First-principles data

Calculations on trigonal CaMg2N2(0001)/tetragonal Ca4As2O(001) with r²SCAN+rVV10 with HSE06 band edges yield a valence offset (film less substrate) of -0.675 eV and a conduction offset (film less substrate) of 0.772 eV.
Calculations on cubic KMgF3(100)/cubic PbTiO3(100) with r²SCAN+rVV10 with HSE06 band edges yield a valence offset (film less substrate) of -3.78 eV and a conduction offset (film less substrate) of 3.31 eV.
Calculations on cubic SrF2(111)/tetragonal ZrO2(100), fit 2 with r²SCAN+rVV10 with HSE06 band edges yield a valence offset (film less substrate) of -2.62 eV and a conduction offset (film less substrate) of 0.755 eV.
Calculations on Ia-3 In2O3(100) on P3121 GeO2(10-11) with r²SCAN+rVV10 yield a shortest distance across of 1.70 Å.
With r²SCAN, we obtain for Sc6Cd2N [Fm-3m] a density of 4.67 g/cm³, an energy above competing phases of 26 meV/atom, a cohesive energy of 4.13 eV/atom and a states at Fermi level of 0.72 per eV per atom.
With r²SCAN+rVV10 with HSE06 band edges, we obtain for the hexagonal PtSn(10-10)/orthorhombic Sr2Ta2O7(010) contact (remark: this method failed a lab check: a barrier's change between two metals on one substrate) an electron barrier of 0.549 eV and a hole barrier of 3.81 eV.
Calculations on tetragonal Mo2B(211) grown on orthorhombic BaH2(100) with r²SCAN+rVV10 (remark: this method failed a lab check: work of separation) yield a work of separation of 2.10 J/m².
With HSE06 + spin-orbit coupling, we obtain for the ZnS0.1875Te0.8125–GaSb heterointerface (substrate: InAs0.4375P0.5625(110)) (remark: this method failed a lab check: barrier for electrons) an electron barrier from the first layer into the second of -0.214 eV.
Calculations on cubic Ar(100) grown on α-B6O(01-12) with r²SCAN+rVV10 yield a work of separation of 0.129 J/m², a shortest distance across of 3.55 Å and an interface dipole of -0.100 eV.
Calculations on cubic LaS(100) grown on cubic ScAl3(100) with r²SCAN+rVV10 yield a work of separation of 1.90 J/m², a shortest distance across of 2.69 Å and a contact potential of -1.64 eV.
With r²SCAN+rVV10 with HSE06 band edges, we obtain for monoclinic Ga2O3(100)/orthorhombic Mg2SiO4(100) a valence offset (film less substrate) of -0.121 eV and a conduction offset (film less substrate) of -2.73 eV.
With r²SCAN+rVV10, we obtain for monoclinic Al2O3(100) grown on cubic Si(110) a work of separation of 0.318 J/m², a shortest distance across of 2.99 Å and an interface dipole of 0.188 eV.
With r²SCAN+rVV10 with HSE06 band edges, we obtain for cubic NaF(100)/monoclinic LaVO4(010) a valence offset (film less substrate) of -1.23 eV and a conduction offset (film less substrate) of 2.48 eV.
With r²SCAN+rVV10, we obtain for tetragonal Hf2Si(211) grown on cubic BeS(110) (remark: this method failed a lab check: work of separation) a work of separation of 1.52 J/m².
Calculations on δ-Ni2Si(001) grown on hexagonal K3Sb(10-11) with r²SCAN+rVV10 (remark: this method failed a lab check: work of separation) yield a work of separation of 1.19 J/m².
Calculations on cubic KMgF3(100)/orthorhombic CoAsS(010) with r²SCAN+rVV10 with HSE06 band edges yield a valence offset (film less substrate) of -2.75 eV and a conduction offset (film less substrate) of 5.27 eV.